Calculated properties

Calculations on a slab model of the monoclinic ZrO2 (010) surface (P21/c, free-standing, 6 cation layers) (2×1 lateral cell, bare surfaces) with one-shot HSE06 on r2SCAN+rVV10 orbitals and geometries (remark: not checked against measurements; the k-mesh can miss a band edge) yield an ionisation energy (mean of both faces) of 8.91 eV, an electron affinity (mean of both faces) of 3.69 eV and a theoretical band gap (counting any surface states) of 5.22 eV.

With scalar-relativistic LDA, we obtain for a single gas-phase pair of neutral Sr and Cd atoms (lowest-energy state found, with respect to the isolated atoms) (remark: not checked against measurements) an interaction energy (2.2 Å apart) of 3.361 eV, an interaction energy (2.4 Å apart) of 1.929 eV, an interaction energy (2.6 Å apart) of 0.943 eV, an interaction energy (2.8 Å apart) of 0.362 eV, an interaction energy (3 Å apart) of 0.032 eV and an interaction energy (3.25 Å apart) of -0.170 eV.

Calculations on the 10 O atoms (those within 4 Å of the defect) at an O vacancy (charge +2; the missing O was bonded to 3 In and 1 Zn; nearest metals Zn at 1.7 Å, In at 2.6 Å, In at 2.7 Å, In at 2.8 Å and Zn at 3.2 Å) in amorphous indium-zinc oxide (1:3 In:Zn) with DFT-r2SCAN (remark: not checked against measurements; a learned potential made the glass; includes a lasting rearrangement of the glass; without the cell's charged background, about 0.2 eV higher per unit of positive charge) yield a mean initial-state O 1s binding-energy shift (relative to the same atoms without the defect) of 0.13 eV.

Calculations on the reaction [C5H14NSi]* + SiH2I2 → I* + [C5H14NSi]SiH2I* at a full inhibitor layer of (dimethylamino)trimethylsilane (bound by SiMe3(NMe2) → SiC5H14N* + ½ H2; 2.0 per nm²) on clean W(110) surface (in-plane cell area 1.48 nm², pressure of the gas 10 Pa) with transition-state theory on optB88-vdW//r2SCAN+rVV10 (remark: not checked against measurements; a product has no bond to the surface, and might desorb; other bonds change too; with estimated vibrations) yield a log10 of the net rate per site in s⁻¹, ignoring competing reactions (250 °C) of -3.0, a log10 of the net rate per site in s⁻¹, ignoring competing reactions (400 °C) of -2.4 and a log10 of the net rate per site in s⁻¹, ignoring competing reactions (550 °C) of -2.3.

Calculations on the reaction CpH* → (Cp)* + H* on Ni/Si-terminated NiSi(111) with optB88-vdW//rev-vdW-DF2 (remark: the same calculation in rev-vdW-DF2 missed its lab check) yield an activation barrier from the adsorbed reactant of 0.87 eV and an energy of the transition state relative to the gas-phase reactant of -1.03 eV.

With DFT-HSE06, we obtain for Ta on In's site in InAl7N8 (Cm) (an ordered alloy) (remark: spin-orbit coupling matters here, and is left out; less sure for a partly filled d or f shell; the host's gap may be too narrow) a transition level above valence band (+2/+1) of 3.37 eV, a transition level below conduction band (+2/+1) of 1.18 eV, a transition level above valence band (+1/0) of 4.14 eV and a transition level below conduction band (+1/0) of 0.41 eV.

With DFT-HSE06, we obtain for cation-codoped polar orthorhombic Hf0.5Zr0.5O2 containing Sc (3.12% of cation sites) and P (3.12% of cation sites) (zero pressure, one Hf15Zr15ScPO64 SQS) (remark: not checked against measurements) a mean optical permittivity of 4.47.

With transition-state theory on rev-vdW-DF2//r2SCAN+rVV10, we obtain for the reaction MoCp2H2 → C10H11Mo* + H* (by C-H scission; MoCp2H2 = bis(cyclopentadienyl)dihydridomolybdenum) at a full inhibitor layer of acetylacetone (enol) (bound by Hacac → C5H7O2* + ½ H2; 3.3 per nm²), less one molecule per cell, on clean Mo(110) surface (in-plane cell area 1.54 nm², pressure of the gas 10 Pa) (remark: not checked against measurements; assumes that the H is carried off; the top may be a constrained point on the way into the layer; with estimated vibrations) a log10 of the net rate per site in s⁻¹, ignoring competing reactions (150 °C) of -14.9, a log10 of the net rate per site in s⁻¹, ignoring competing reactions (250 °C) of -12.3 and a log10 of the net rate per site in s⁻¹, ignoring competing reactions (350 °C) of -10.5.

With DFT-r2SCAN, we obtain for substitutional S on the W sublattice at the (211) twin boundary in C11b WSi2 (lowest-energy site, one solute atom per 0.85 nm²) a shortest S-Si distance from the solute of 2.21 Å, a shortest S-W distance from the solute of 2.49 Å, a Bader charge of the S solute of -1.31 e and a Voronoi volume of the S solute of 15.7 Å³.

Calculations on the gas-phase bond fission of SOF3 yielding SF3 + O with r2SCAN-D4//ωB97X-D3(BJ) (remark: not checked against measurements) yield a bond dissociation energy at 0 K of 4.22 eV.

With DD-RSH-CAM, we obtain for a B_Li center in trigonal lithium niobate a distance from the B atom to its nearest neighbour, O (charge +2) of 1.40 Å, a displacement of the B atom from the lattice site (charge +2) of 0.70 Å, a distance from the B atom to its nearest neighbour, O (charge +1) of 1.39 Å, a displacement of the B atom from the lattice site (charge +1) of 0.67 Å, a distance from the B atom to its nearest neighbour, O (charge 0) of 1.44 Å and a displacement of the B atom from the lattice site (charge 0) of 1.91 Å.

With LAK on r2SCAN geometries, we obtain for an In atom (neighbours O at 2.03, 2.04, 2.06 and 2.09 Å; nearest metal Ga at 3.37 Å; 2.83 Å from the defect) at an O vacancy (charge +1; the missing O was bonded to 3 In and 1 Zn; nearest metals In at 1.9 Å, Zn at 2.2 Å, In at 2.5 Å, In at 2.8 Å and In at 2.9 Å) in underdense amorphous InGaZnO4 of density 5.53 g/cm³ (remark: not checked against measurements; a learned potential made the glass; the isotropic part lacks core polarization; this form is never the stable one in HSE06) an isotropic ¹¹⁵In hyperfine coupling of 182 MHz, a principal ¹¹⁵In hyperfine value (smallest in size) of 178 MHz, a principal ¹¹⁵In hyperfine value (middle in size) of 179 MHz and a principal ¹¹⁵In hyperfine value (largest in size) of 188 MHz.

Calculations on an isolated pair of neutral Mn and Ag atoms (lowest electronic state found, relative to the separate atoms) with scalar-relativistic Hartree-Fock (remark: not checked against measurements) yield an interaction energy (0.6 Å apart) of 1030.9 eV, an interaction energy (0.7 Å apart) of 570.7 eV, an interaction energy (0.8 Å apart) of 335.3 eV, an interaction energy (0.9 Å apart) of 207.6 eV, an interaction energy (1 Å apart) of 133.8 eV and an interaction energy (1.1 Å apart) of 89.53 eV.

With DFT-r2SCAN, we obtain for a free-standing 1.11 nm thick (0001) film of MoP (P-6m2) (7 atomic layers, both faces Mo-terminated, with 5.5 F atoms/nm² adsorbed in an ordered layer on the top face) (remark: magnetic here, unlike the bulk, perhaps spuriously; functionals differ widely on its moments) a largest atomic magnetic moment of 0.42 μB, a lowest atomic magnetic moment (negative if opposed to the largest) of -0.02 μB and a net sum of the atomic magnetic moments (per 15-atom cell) of 0.60 μB.

Calculations on the reaction O-H* + HfCp(NMe2)3 → O-Hf(C5H5)(NMe2)2* + HNMe2 (HfCp(NMe2)3 = (cyclopentadienyl)tris(dimethylamido)hafnium) at a full inhibitor layer of methanesulfonic acid (bound by MeSO3H + OH* → CH3SO3* + H2O; 4.2 per nm²), less one molecule per cell, on amorphous HfO2 with 6.7 OH per nm² (1.19 nm² cell, gas at 10 Pa) with transition-state theory on HSE06-D3(BJ)//r2SCAN+rVV10 (remark: not checked against measurements; a spectator ligand has slipped on or left its metal; an unconfirmed saddle; one patch of a glass that a learned potential made; the reference layer relaxed to a lower form; with estimated vibrations) yield a Arrhenius activation energy of the reaction from the adsorbed state (250 °C) of 1.63 eV, a log10 of the rate constant of the reaction from the adsorbed state in s⁻¹ (250 °C) of -7.6 and a log10 of the reaction probability per collision (250 °C) of -18.9.

Calculations on a suspended (111)-oriented film, 1.15 nm in thickness, of aluminum (Fm-3m, cubic) (5 atomic planes, ordered array of 7.3 N adatoms per nm² on the upper surface) with DFT-r2SCAN yield a relaxed interlayer spacing (layers 1 and 2 from the top) of 2.403 Å, a relaxed interlayer spacing (layers 2 and 3 from the top) of 2.341 Å and a relaxed interlayer spacing (layers 3 and 4 from the top) of 2.286 Å.

With r2SCAN+rVV10, we obtain for the reaction Ti* + Htfac(g) → Ti(tfac)* + H* (on O) (tfac = trifluoroacetylacetonate) at a top Ti atom (originally bonded to 5 O) on adsorbate-free rutile-type TiO2(110) (1.15 nm² surface cell) (remark: not checked against measurements; sensitive to the slab's thickness) a reaction energy of the ligand's uptake of -2.20 eV.

With HSE06 on r2SCAN geometries, we obtain for an O atom (bonded to 1 Ga and 2 Zn; 2.82 Å from the defect) at interstitial H (charge -1; as H on metal; nearest metals Zn at 1.6 Å, Ga at 2.6 Å, Zn at 2.6 Å, Zn at 3.0 Å and Ga at 3.1 Å) in amorphous Ga-Zn oxide (Ga:Zn = 1:1) (remark: such values missed their lab check; a learned potential made the glass; usually not the lowest form at this charge) a quadrupole coupling C_Q of ¹⁷O of 4.43 MHz.

With r2SCAN+rVV10//rev-vdW-DF2, we obtain for Ti(CH3CH(CH3)OH)N adsorbed on N/Ti-terminated TiN(100) (remark: the same calculation in rev-vdW-DF2 missed its lab check) a formation energy (against Ti(s), CH4(g), H2O(g), NH3(g) and H2(g)) of 2.07 eV.

Calculations on an O atom (bonded to 3 In and 1 Zn; 3.11 Å from the defect) at interstitial H (charge +1; as a hydroxyl; nearest metals Ga at 2.6 Å, In at 2.6 Å, Ga at 2.7 Å, In at 2.8 Å and In at 3.0 Å) in amorphous InGaZnO_x (In/Ga/Zn molar ratio 2/3/1) with LAK on r2SCAN geometries (remark: such values missed their lab check; a learned potential made the glass) yield a quadrupole coupling C_Q of ¹⁷O of 3.31 MHz.

Calculations on an N vacancy with added F near the interface of SiO2 on the polar faces of GaN (1.3 Å inside GaN from interface 1, SiO2/GaN on the (0001) Ga face) with DFT-r2SCAN (remark: one site in one model; the defect moves or rebonds away from this site; its depth differs with its charge; not checked against measurements) yield a binding energy (positive if bound) relative to a free F atom (charge +1 before and after) of 4.10 eV.

Calculations on the aqueous cleavage of the Si-Si bond of Si(SiH3)2(OH)-SiH3 (a cluster model of silicon) by HF2⁻ (1 further explicit water, etchant at 1 mol/L, associative path) with DLPNO-CCSD(T)/CBS//B3LYP-D4 plus ωB97M-V/SMD solvation (remark: this method missed its lab check; rough, as its top isn't a saddle; with so few waters the separated reactants lie too high, so the etchant seems too reactive) yield a Gibbs energy barrier at 25 °C (largest rise from the reactants or any minimum reached first) of 82.1 kJ/mol and a log10 of the Eyring rate per bond in s⁻¹ (25 °C, 1 mol/L of etchant) of -1.6.

With binary-encounter-Bethe (BEB) theory on Hartree-Fock orbitals with an ωB97M-V threshold, we obtain for gaseous CF3CN (name: trifluoroacetonitrile) a peak total electron-impact ionization cross section of 6.67 Å².

With r2SCAN+SOC, we obtain for BaZn5 (Cmcm) (r2SCAN structure, axes c < b < a) a mean Fermi velocity of 6.02 ×10⁵ m/s.

Calculations on L12 Rh3Ta (Pm-3m, cubic) ((001) single crystal, transport along [100], fully diffuse surface scattering (p = 0)) with r2SCAN + a Boltzmann size-effect model (remark: not checked against measurements; its bulk resistivity comes from a calculation that missed its lab check) yield a thin-film resistivity at 295 K (5 nm thick) of 18.0 μΩ cm, a thin-film resistivity at 295 K (10 nm thick) of 13.3 μΩ cm and a thin-film resistivity at 295 K (20 nm thick) of 10.7 μΩ cm.

With RPBE on rescaled rev-vdW-DF2 geometries, we obtain for a single antimony atom substituted into the titanium lattice 2.2 Å beneath the (0001) face (remark: the same calculation in rev-vdW-DF2 missed its lab check on pure metals; magnetic, but relaxed without spin; reference state: magnetic, but relaxed without spin) a segregation energy (from the like site 4.5 Å deep, negative if this site is favored) of 0.41 eV.

With r2SCAN-D4//ωB97X-D3(BJ), we obtain for InF3 + HI → InF2I + HF (gas-phase protonolysis) a reaction enthalpy at 298 K of -91.6 kJ/mol.

Calculations on La,Gd-codoped polar orthorhombic (Pca2_1) Hf0.5Zr0.5O2 with La on 3.12% and Gd on 3.12% of the cation sites and compensating vacancies on 1.56% of the O sites (zero pressure, one Hf15Zr15LaGdO63 SQS) with DFT-HSE06 (remark: not checked against measurements) yield a lattice constant a of 5.278 Å, a lattice constant b of 5.067 Å and a lattice constant c of 5.109 Å.

Calculations on an O dangling bond (backed by one Si) near the interface of SiO2 on Si0.75Ge0.25(001) strained to Si (5.3 Å into the amorphous SiO2 from interface 1, total charge 0, reaction: O-H → bare O + H on a nearby anion) with r2SCAN + harmonic transition-state theory (remark: one path at one site in one model; only H's modes are counted; no tunnelling; not checked against measurements) yield a kinetic isotope effect on the forward rate, hydrogen over deuterium (at 125 °C) of 2.6, a kinetic isotope effect on the forward rate, hydrogen over deuterium (at 400 °C) of 2.0, a kinetic isotope effect on the reverse rate, hydrogen over deuterium (at 125 °C) of 2.7 and a kinetic isotope effect on the reverse rate, hydrogen over deuterium (at 400 °C) of 2.0.

Calculations on an O atom (neighbours Ga at 1.87 Å (which has 5 O), Zn at 1.97 Å (4 O), In at 2.23 Å (5 O), In at 2.31 Å (6 O); 2.96 Å from the defect) at an O vacancy (charge 0; the missing O was bonded to 2 In and 2 Zn; nearest metals Zn at 1.6 Å, Zn at 1.7 Å, In at 1.9 Å, In at 2.6 Å and Ga at 3.4 Å) in amorphous InGaZnO_x (In/Ga/Zn molar ratio 2/1/2) (broadening of 1 eV, energy axis shifted so the ZnO peak matches experiment) with r2SCAN with a full core hole (remark: such values missed their lab check; a learned potential made the glass) yield an onset of the O K-edge absorption (where the cross-section reaches 0.25 Mb) of 532.21 eV, a centroid of the O K-edge absorption (over 528 to 548 eV) of 538.53 eV, a peak energy of the O K-edge absorption (1st of 2 peaks) of 535.2 eV and a peak energy of the O K-edge absorption (2nd of 2 peaks) of 538.1 eV.

Calculations on the reaction WF6 → WF5* + F* (dissociative adsorption) on Ru(0001)-(2×2)-O surface (0.25 ML, hcp sites) (1.01 nm² surface cell) with rev-vdW-DF2//r2SCAN+rVV10 (remark: r2SCAN+rVV10 missed its lab check on barriers; the saddle covers only part of the step) yield an activation barrier (from an intermediate) of 0.30 eV, a transition-state energy (relative to the separated reactants) of -0.56 eV, a reverse barrier of 0.06 eV and an overall barrier (largest rise from any state to a later one) of 0.30 eV.

Calculations on the reaction CH3NH* → CH3* + NH* on Rh(111) with harmonic transition-state theory on RPBE//rev-vdW-DF2 yield a log10 of the forward rate constant in s⁻¹ (200 °C) of -2.5, a log10 of the forward rate constant in s⁻¹ (300 °C) of 0.2, a log10 of the forward rate constant in s⁻¹ (400 °C) of 2.2 and a log10 of the backward rate constant in s⁻¹ (300 °C, per site at unit coverages) of -1.1.